First-principles data

- Ge3As6S [C2/m]: r2SCAN+rVV10 V/N 23.7 Å^3/atom